compound; symmetry; system; functional; remark; result
cubic Y₂O₃; #206; N–Ca complex (N_O–Ca_Y), charge +1, spin 1/2, on the Y site with 6 O at a mean 2.28 Å, about C1 symmetry, nucleus: Y with 5 O at 2.21 to 2.33 Å and 1 N at 2.61 Å, 2.61 Å from the atom with the most spin; HSE; the isotropic part lacks core polarization; "⁸⁹Y principal hyperfine coupling constant (smallest in magnitude) -6.56 MHz; ⁸⁹Y principal hyperfine coupling constant (intermediate in magnitude) -6.68 MHz; yttrium-89 principal hyperfine coupling of greatest magnitude -13.0 MHz"
Ru-on-Ru(101̄1) thermal ALD (Ru(PhEt)(chd) → H₂O); -; doses: 10 Pa for 2 s then 100 Pa for 10 s, with 5 s purges, PhEt: ethylbenzene, chd: 1,3-cyclohexadiene; a mean-field microkinetic model on rev-vdW-DF2 (worse than guessing on published processes); "this model missed its lab check; the model has no sink for the precursor's carbon, so any that stays limits growth; rests on which adsorbates are assumed to crowd each other; the precursor may go on decomposing, so the real window may end far lower; the film may be impure; by-products leave only because the model's crowding weakens their binding"; ALD window lower temperature limit, 50–400 °C scan 350 °C
diamond-cubic Ge; Fd-3m; C on Ge's site next to N on Ge's site, at the measured lattice, charge -2, spin 1/2, about C1 symmetry, nucleus: N with 1 C at 1.24 Å and 1 Ge at 1.86 Å, part of the defect, 4.2 Å from the atom with the most spin; r²SCAN on HSE06 geometries; "probably depends on the cell's size; in a test radical the isotropic part was over 25% off the all-electron value"; "isotropic hyperfine parameter A_iso of ¹⁴N 0.97 MHz; axial part b of the ¹⁴N hyperfine interaction (A∥ = a_iso + 2b) 0.02 MHz"
(110) face of bare copper; -; ordered monolayer of the amine C8H19N (R-NH2 → RNH2*, R = octyl), areal density 5.58 nm⁻², 1-molecule supercell; rev-vdW-DF2; "this kind of calculation missed its lab check; such changes were mostly too negative; a thicker slab binds a little more weakly"; work function shift ΔΦ on coating -2.69 eV
ZnTe; F-43m; Bi on Zn's site, in its lowest form at each charge; DD-r²SCAN; not checked against measurements; "acceptor level (0/-) above Ev 1.89 eV; d(ET − EV)/dp, 0/-1 level 15 meV/GPa; rate of change with pressure of EC − ET for the (0/-1) level 90 meV/GPa"
orthorhombic HfO₂; #29; N–La complex (N_O–La_Hf), lowest-energy configuration for each charge state; DD-r²SCAN; "its two charges lie on unlike sites or axes; not checked against measurements"; "donor level (+/0) above Ev 2.37 eV; d(ET − EV)/dp, +1/0 level -7 meV/GPa; rate of change with pressure of EC − ET for the (+1/0) level 19 meV/GPa"
B- and P-doped silica glass with B:P:Si = 3:2:14 (simulated as Si₂₈B₆P₄O₇₅); -; reaction B-O + CH3OH → B-OCH3 + H-O of one molecule with one B-O bond, single representative site, bond length 1.35 Å, bond angle 149° at the leaving O, nearest neighbors 3 O for the attacked B and 1 B and 1 Si for the leaving O; PBE0-D3(BJ) on r²SCAN+rVV10 geometries; the glass is a bond-switching model; "calculated Eg (Γ point, unreacted cell without the molecule) 7.73 eV; calculated HOMO–LUMO gap of the reactant-complex cell at Γ 7.75 eV"
cubic Rh; #225; (111) cleavage through a layer of substitutional Te on Rh sites, 4.0 Te atoms/nm² (1 per 4 primitive surface cells), charge-neutral supercell, cleaved between atomic layers 2.19 Å apart; PBEsol on rescaled r²SCAN geometries; not checked against measurements; "W_sep(with Te) − W_sep(pure) per Te atom for rigid cleavage -1.83 eV; ideal cleavage strength (rigid separation, estimated at the opening where the r2SCAN stress peaks) 28.7 GPa; relative change in cohesive strength vs. the pure crystal (estimated at the r2SCAN peak-stress separation) -24.2 %"
a free-standing (110) film of 4 cation layers cut from rutile (P42/mnm) GeO2; -; 2×1 cell, with 1 × (O replaced by 2 F) on each face per 36 Å² cell; r²SCAN+rVV10; not checked against measurements; "surface energy per unit area (mean of both faces, relative to the crystal and free HF and H2O at 0 K) 0.66 J/m²; excess energy over bulk rutile (P42/mnm) and free HF and H₂O at 0 K 183.7 meV per cation; surface reaction energy for HF on the bare film, per O swapped for 2 F with H₂O eliminated (negative if downhill) -1.710 eV; absolute vacuum-level difference between the two surfaces 0.00 eV; ionization energy shift with respect to the bare film (referenced to the bulk band edge, average of both faces) 0.58 eV"
am-InGaZnO₄ with a surface OH concentration of 6.9 per nm²; -; "F atom (in F4Mo; bonded to Mo) of the adsorbed product of the step O-H* + O-MoF5* → (O)2MoF4* + HF (earlier: MoF6 binds at O-H and loses F as HF), surface coverage 0.86 nm⁻²"; PBEsol ΔSCF on r²SCAN+rVV10 geometries; "not checked against measurements; one small patch, and a learned potential made the glass; the surface is metastable, as it has a lower form; the product may have lower forms"; ΔBE(F 1s) vs. F bonded to Mo in MoF₆(g) -2.73 eV
•Si≡O3 defect near the interface of SiO₂ on Si-strained Si₀.₅Ge₀.₅(001); -; 3.6 Å into the amorphous SiO2 from interface 2, total charge 0, reaction: Si• + NH3 → Si-NH2 + H; LC-ωPBE; "one path at one site in one model; the bonds that change differ from those named; an end point may not be fully relaxed; more than one step, with one saddle converged; the products have a lower arrangement; not checked against measurements"; reverse activation energy 0.38 eV
monoclinic ZrO₂; -; Hf–Ca complex (Hf_Zr–Ca_Zr), charge -2, atom: Hf with 7 O at 2.07 to 2.23 Å, part of the defect; PBEsol ΔSCF on r²SCAN geometries; "such values missed their lab check, which had only other elements; the frozen core may make Hf's shifts 10 to 20% too large"; Hf 4f XPS chemical shift vs. Hf on the Zr site (q = 0) -0.33 eV
an extra K atom in amorphous HfAl2O5; -; charge +1, mean over cells; PBEsol on r²SCAN geometries; "not checked against measurements; a learned potential made the glass; the glass settles at the lowest site, which raises the barrier; a lower path may be missing"; activation barrier for moving 10 Å from the ground-state site 3.28 eV
amorphous InGaO_x (In/Ga = 1/1); -; "O atom (bonded to 3 Ga; 3.14 Å from the defect) at an O vacancy holding two H (charge 0; as two H on metals; the missing O was bonded to 2 In and 2 Ga; nearest metals Ga at 2.2 Å, Ga at 2.2 Å, In at 2.3 Å, In at 2.8 Å and In at 3.4 Å)"; r²SCAN; "not checked against measurements; a learned potential made the glass; with the core hole its sign may differ"; "initial-state contribution to the O 1s binding energy shift from the average over O atoms in the defect-free film 0.36 eV; defect-induced initial-state shift in the O 1s binding energy of the same atom 0.17 eV"
interstitial H atom in the vicinity of the a-HfO₂/a-SiO₂ interface; -; distance to interface 1 = 4.0 Å, in a-HfO₂, CN(O) = 1 at q = +2, CN(Hf) = 3 at q = -1; r²SCAN; "one site in one model; its depth differs with its charge; the same calculation in HSE06 missed its lab check"; (+1/-1) charge transition level above the a-HfO₂ VBM 3.10 eV
cubic MgO; #225; vacancy–Al complex (V_Mg–Al_Mg), lowest-energy configuration for each charge state; DD-r²SCAN; not checked against measurements; "acceptor level (0/-) above Ev 1.85 eV; d(ET − EV)/dp, 0/-1 level 1 meV/GPa; rate of change with pressure of EC − ET for the (0/-1) level 64 meV/GPa"